With HISS, we obtain for an O vacancy near the interface of amorphous SiO2 on amorphous InGaZnO4 (1.6 Å into the amorphous SiO2 from interface 1, total charge +2, reaction: H in the O vacancy + H on a nearby anion → the vacancy + H2) (remark: one path at one site in one model; an end point may not be fully relaxed; may include a change elsewhere in the stack; the path dips below its start; not checked against measurements) an energy of the final state relative to the initial state of 0.87 eV.

With r2SCAN+rVV10, we obtain for In/Nb co-substituted Pca2₁ ZrO$_{2}$ (In on 3.12% of cation sites, Nb on 3.12% of cation sites) (stress-free, one Zr$_{30}$InNbO$_{64}$ SQS, monodomain, 1 = long axis, 3 = polarization direction with fluorite as the nonpolar reference) (remark: not checked against measurements) a piezoelectric charge constant d33 of -2.6 pm/V, a piezoelectric charge constant d31 of -3.3 pm/V, a piezoelectric charge constant d32 of -3.0 pm/V, a piezoelectric charge constant d15 of -3.2 pm/V, a piezoelectric charge constant d24 of 8.5 pm/V and an effective piezoelectric coefficient d33,f of a clamped film along c of -4.55 pm/V.

Calculations on an unsupported 2-cation-layer Hf$_{0.5}$Zr$_{0.5}$O$_{2}$ (111) slab cleaved from the monoclinic P21/c phase (alternating Hf and Zr planes, in-plane lattice parameters relaxed, as-cut areas used, clean surfaces) with r2SCAN+rVV10 (remark: not checked against measurements; the film left that phase as it relaxed, and what it became depends on the search) yield an average bond length d$_{avg}$ of surface O coordinated to 3 metal atoms of 2.15 Å, an avg. Bader charge of surface O (CN = 3) of -1.34 e, an average bond length d$_{avg}$ of surface O coordinated to 4 metal atoms of 2.15 Å and an avg. Bader charge of surface O (CN = 4) of -1.34 e.

With r2SCAN ΔSCF on r2SCAN+rVV10 geometries, we obtain for an O atom (in C6H15O3Si; bonded to C and Si) of reacted Si(OEt)4 (split into C6H15O3Si (on Al and Ru) and C2H5O (on Al and Ru)) on pristine RuAl (110) facet (coverage 1.00 × 10¹⁴ cm⁻²) (remark: not checked against measurements; other products may be lower) an initial-state part of the O 1s shift (relative to O bonded to C and Si in gaseous Si(OEt)4, after adding the adsorbate-free surface's work function) of 1.29 eV.

Calculations on wurtzite-structure Al$_{0.75}$Sc$_{0.25}$N with 12.5% of its cation sites occupied by La (cell and ions relaxed to zero stress, single Al$_{30}$Sc$_{12}$La$_{6}$N$_{48}$ SQS cell) with r2SCAN+rVV10 yield an average Born effective charge of N perpendicular to the c axis of -2.91 e and a mean Z*$_{33}$ of N (3 ∥ c) of -3.05 e.

With PBEsol at r2SCAN's lattice, we obtain for the S$_{\mathrm{N}}$–H$_{\mathrm{i}}$ center in wurtzite GaN (charge 0, Cs symmetry, local vibrational mode: the 2nd highest of 3) a vibrational frequency in the harmonic approximation of 1307 1/cm.

Calculations on Mg$_{\mathrm{Si}}$ in diamond cubic Si [#227] (total spin moment of 2 μB in the 0 charge state and 1 μB in the -1 charge state) with HISS (remark: the spin is unsure; such values missed their lab check) yield a photon energy of vertical emission on electron capture at charge 0, if radiative of 0.62 eV, a vertical defect-to-conduction-band transition energy, initial charge -1 of 0.96 eV, a vertical transition energy for radiative hole capture, initial charge state -1 of 0.46 eV and an optical ionization energy (vertical) for hole detrapping from charge 0 of 0.79 eV.

Calculations on SiH$_{4}$ on the bare cobalt (0001) surface (coverage 1.19 per nm², reacted: split into SiH3 (on Co) and H (on Co), 1 Si-H bond opened) with vdW-DF2 yield a shortest Si-Co bond length between adsorbate and surface of 2.29 Å.

Calculations on a free-standing (001) film of 6 cation layers cut from polar orthorhombic (Pca21) ZrO2 (polar axis c, in-plane lattice relaxed, with areas as cut, with 1 × (OH⁻ added on the positive face and H⁺ added on the negative face) per 27 Å² cell) with r2SCAN+rVV10 (remark: not checked against measurements) yield a cation layer 1–2 spacing change vs. bulk (layer 1 at the positive polar face) of -3.9 %, a cation layer 2–3 spacing change vs. bulk (layer 1 at the positive polar face) of -0.3 %, a cation layer 3–4 spacing change vs. bulk (layer 1 at the positive polar face) of -0.5 %, a cation layer 4–5 spacing change vs. bulk (layer 1 at the positive polar face) of 0.7 % and a cation layer 5–6 spacing change vs. bulk (layer 1 at the positive polar face) of -1.2 %.

Calculations on gaseous V(NEtMe)3⁻ (quartet, anion of: tris(ethylmethylamido)vanadium) with ωB97X-D3(BJ) yield a distance between the central V atom and a coordinating N atom of 1.987 Å, a minimum N-V-N angle of 118 ° and a ∠(N–V–N)_max of 121 °.

Calculations on an O atom (of a hydroxyl; neighbours Ga at 1.95 Å (which has 5 O), In at 2.37 Å (4 O), In at 2.39 Å (6 O); H at 0.983 Å; 0.98 Å from the defect) at interstitial H (charge -1; as a hydroxyl; nearest metals Ga at 2.5 Å, In at 2.7 Å, Ga at 2.8 Å, In at 3.1 Å and Ga at 3.3 Å) in amorphous In-Ga oxide (In:Ga = 1:1) with HSE06 ΔSCF on r2SCAN geometries (remark: a learned potential made the glass; it may ionize in a larger cell; metals trap two of the electrons, and in HSE06 such forms are almost never as stable as charge +1; includes a lasting rearrangement of the glass; without the cell's charged background, about 0.2 eV higher per unit of positive charge) yield a core-electron binding energy shift ΔCEBE of O 1s from the O mean in the defect-free film of 0.46 eV.

With rev-vdW-DF2 on r2SCAN+rVV10 geometries, we obtain for one HF molecule in trigonally bonded (sp²) a-BN (at the minimum-energy site of one simulation cell, centre 2.79 Å from the closest atom of the guest-free glass, closest contact H···N = 1.75 Å) (remark: not checked against measurements; the glass is a bond-switching model; for the intact gas, which may also react with the glass) a gas insertion energy E$_{ins}$ (w.r.t. the free gas, negative for binding) of -0.60 eV.

Calculations on the reaction O-H* + SiMe3(NMe2) → O-SiMe3* + HNMe2 (SiMe3(NMe2) = (dimethylamino)trimethylsilane) on hydroxylated hexagonal La$_{2}$O$_{3}$(0001) slab with a surface OH concentration of 10.0 nm⁻² (in-plane cell area 1.20 nm²) with r2SCAN+rVV10 (remark: this method missed its lab check on barriers; the slab has a lower form; the surface has many forms, and lower ones may exist) yield a reaction barrier from the adsorbed state of 1.01 eV and a transition-state energy relative to the separated reactants of 0.22 eV.

With optB88-vdW//r2SCAN+rVV10, we obtain for the reaction SiMe3(NMe2) → SiMe3* + NMe2* (SiMe3(NMe2) = (dimethylamino)trimethylsilane) on amorphous TiO2 with 4.1 OH per nm² (1.46 nm² cell) (remark: not checked against measurements; one patch of a glass that a learned potential made) an E(adsorbed products) − E(separated reactants), with the surface annealed of -1.43 eV.

With r2SCAN+rVV10, we obtain for initially bare NiAl(110), after adsorbing 8.7 H per nm² (0.92 nm² cell) (remark: from a provisional projection) a mean ICOHP of the intact Ni–Al back bonds before modification, for surface Ni bonded to 2 H of the added atoms of -1.56 eV and a back-bond strength as mean ICOHP after modification, intact Ni–Al bonds of surface Ni bonded to 2 added H of -1.30 eV.

With HSE06 on r2SCAN geometries, we obtain for GaN (P63mc) with Zn on 2.78% of the Ga sites (1.2×10²¹ cm⁻³) (periodic array of neutral dopants, at the undoped r2SCAN lattice, no spin-orbit coupling) (remark: not checked against measurements; its carriers are neither clearly free nor bound) an E$_{C}$(doped) − E$_{C}$(undoped) with the host cores aligned of 0.056 eV, a retained spectral weight at the conduction band minimum (CBM) of 100 %, a Zn-projected weight of the conduction-band edge of 0.7 % and a spin splitting at the bottom of the conduction band (E$_{minority}$ − E$_{majority}$) of 0.014 eV.

With RPBE, we obtain for S substituting for Si at the coincidence interface of C54 TiSi2(001) with Ta-terminated WC-type TaN(0001) (one solute atom per 1.38 nm², matched at 7:19 surface cells, rotated by 4.2°, TaN strained by -1.2% and -1.8%, with a the shortest axis and c the longest) (remark: not checked against measurements; an idealized interface, with no sites tried inside the TaN) a lowest segregation energy, referenced to a substitutional site in bulk TiSi$_{2}$ (negative values favour segregation) of -1.23 eV.

With DFT-r2SCAN, we obtain for an O atom (bonded to 2 In and 2 Zn at 2.03 to 2.19 Å) in low-density amorphous InGaZnO$_{4}$ (5.53 g/cm³) (undefected host, quenched structure no. 7) (remark: such values missed their lab check; a learned potential made the glass) a ¹⁷O QCC (C_Q) of -3.66 MHz and a quadrupolar asymmetry parameter η$_{Q}$ of 0.70.

With PBEsol + Landauer transport, we obtain for Al at the (221)[1$\bar{1}$0] Σ9 STGB of fcc Cu (substitutional (Cu replaced), solute loading 1.3 atoms per nm²) (remark: the same calculation in r2SCAN missed its lab check on pure metals' clean boundaries; the solute hardly binds there; the solute's site lies off the boundary plane; may not be converged) a solute contribution to the specific grain boundary resistance of 0.003 fΩ m², an area-specific resistance of 0.249 fΩ m², an electron reflection coefficient R (mean) of 22.1 % and a specific Landauer conductance (per unit area) of 0.8877 ×10¹⁵ S/m².

With r2SCAN + a Boltzmann size-effect model, we obtain for CrB-type TaB (single-crystalline, (010) top surface, in-plane current with I ⟂ [001], specularity parameter p = 0 at all surfaces) (remark: not checked against measurements; its bulk resistivity comes from a calculation that missed its lab check) an electrical resistivity at T = 295 K for a square cross-section interconnect line with 5 nm width of 59.9 uOhm cm, an electrical resistivity at T = 295 K for a square cross-section interconnect line with 10 nm width of 35.6 uOhm cm and an electrical resistivity at T = 295 K for a square cross-section interconnect line with 20 nm width of 23.3 uOhm cm.

With DFT-r2SCAN, we obtain for an O atom (bonded to 2 In and 2 Zn at 1.98 to 2.17 Å) in amorphous phase of In-Ga-Zn-O with 5:1:3 cation stoichiometry (undefected host, quenched structure no. 2) (remark: such values missed their lab check; a learned potential made the glass) a ¹⁷O QCC (C_Q) of -0.76 MHz and a quadrupolar asymmetry parameter η$_{Q}$ of 0.60.

With r2SCAN+rVV10, we obtain for a surface O atom (bonded to 3 Ir, and to Mg of the adsorbate; 0.1 Å above the adsorbate-free surface's top heavy atom) beside intact adsorbed MgCp2 on Ir(111), with a quarter layer of O in fcc hollows (2×2) (coverage 0.98 per nm²) (remark: partly dissociated, with a bond stretched by over 18%) a smallest bond length d(O–Ir) of 2.08 Å, a max. O-Ir bond distance of 2.14 Å and a length of the O-Mg bond to the adsorbed species of 1.99 Å.

With ωB97M-V/SMD//B3LYP-D4, we obtain for the second intermediate in the aqueous cleavage of the Si-N bond of Si(NH2)3-NH2 (a cluster model of silicon nitride) by water (helped by H2PO4⁻) (3 further explicit waters, etchant at 1 mol/L, associative path; at this point: adduct) a bond order (Wiberg) of the Si–N linkage to the departing fragment of 0.47, an intrinsic atomic orbital partial charge on the central silicon atom of 1.74 e, an IAO charge q(N) of the leaving atom of -0.77 e and a WBI(Si–O, new bond) of 0.66.

Calculations on a Zn atom (bonded to 4 O; 2.56 Å from the defect) at an O vacancy (charge +2; the missing O was bonded to 2 In and 2 Zn; nearest metals In at 2.5 Å, Zn at 2.6 Å, Zn at 2.6 Å, Zn at 2.6 Å and In at 2.7 Å) in amorphous phase of In-Ga-Zn-O with 5:1:6 cation stoichiometry with DFT-r2SCAN (remark: such values missed their lab check; a learned potential made the glass) yield an electric quadrupole interaction constant C_Q(⁶⁷Zn) of 13.7 MHz and a quadrupolar asymmetry parameter η$_{Q}$ of 0.35.

With harmonic transition-state theory on r2SCAN+rVV10//rev-vdW-DF2, we obtain for the reaction Ta(N(CH3)2)2N* + H* → Ta(N(CH3)2)N* + HN(CH3)2* on N-terminated ε-TaN(10-11) (remark: the same calculation in rev-vdW-DF2 missed its lab check on barriers; the saddle is only one stage's, and another may be higher; DFT didn't follow the whole path) a log10(k$_{f}$/s⁻¹) at 200 °C, per site at unit coverages of -12.9, a log10(k$_{f}$/s⁻¹) at 300 °C, per site at unit coverages of -8.3, a log10(k$_{f}$/s⁻¹) at 400 °C, per site at unit coverages of -5.0 and a base-10 logarithm of the per-site reverse rate constant in s⁻¹ at 300 °C and unit coverages of 3.8.

With PBE0-D3(BJ), we obtain for the gas-phase reaction MoO2Br2 + NH3 → MoO2Br(NH2) + HBr (remark: not checked against measurements) a reaction enthalpy at 298 K of 49.3 kJ mol⁻¹ and an entropy change of the reaction at 298 K and 1 bar of 2 J/(mol K).

Calculations on the reaction WBr5* + SiH3* → WBr4* + SiH3Br* on Si-terminated tetragonal WSi2(112) with rev-vdW-DF2 (remark: this method puts whole depositions too far uphill; the surface itself rearranges) yield a reaction energy at infinite separation of the adsorbed species of 0.66 eV.

Calculations on F on O's site in amorphous In-Ga oxide (In:Ga = 2:1) (at an O site originally bonded to Ga at 1.86 Å, Ga at 1.94 Å, In at 2.26 Å) with DFT-r2SCAN (remark: a learned potential made the glass; not checked against measurements; one site in one model) yield a reaction energy for filling the oxygen vacancy with ½F$_{2}$ (charge state 0 → +1, Fermi level at the CBM, negative if favorable) of -5.58 eV and a reaction energy for filling the oxygen vacancy with ½F$_{2}$ (charge state +2 → +1, Fermi level at the CBM, negative if favorable) of -3.80 eV.

Calculations on gaseous Ru(PH3) (name: (phosphine)ruthenium) with r2SCAN-D4//ωB97X-D3(BJ) (remark: not checked against measurements; a ground state's spin is unsure; an electronic state is unsure) yield an anion VDE of 0.71 eV.

With scalar-relativistic r2SCAN, we obtain for a free pair of neutral germanium and selenium atoms (lowest-energy electronic state found) a highest occupied molecular orbital energy at a separation of 1.2 Å of -4.65 eV, a highest occupied molecular orbital energy at a separation of 1.3 Å of -5.07 eV, a highest occupied molecular orbital energy at a separation of 1.4 Å of -5.45 eV, a highest occupied molecular orbital energy at a separation of 1.5 Å of -5.79 eV, a highest occupied molecular orbital energy at a separation of 1.6 Å of -6.08 eV and a highest occupied molecular orbital energy at a separation of 1.8 Å of -6.54 eV.

With HSE06-D3(BJ)//r2SCAN+rVV10, we obtain for the reaction Al* + 3 F* + SiBr4(g) → Al vacancy + AlF2Br(g) + SiFBr3(g) at a top Al atom (originally bonded to 3 F and 3 O) on fluorinated α-Al$_{2}$O$_{3}$(0001), θ(F) = 10.2 nm⁻² (with surface reconstruction, 1.37 nm² surface cell) (remark: r2SCAN+rVV10 missed its lab check on which materials etch; the starting site has a lower form; the surface has many rebuilt forms, and lower ones may exist) an energy of the overall reaction per atom removed of 4.27 eV.

Calculations on the gas-phase reaction PbO⁻ → Pb⁻ + O with ωB97M-V//ωB97X-D3(BJ) (remark: not checked against measurements) yield a 0 K dissociation energy of 4.26 eV.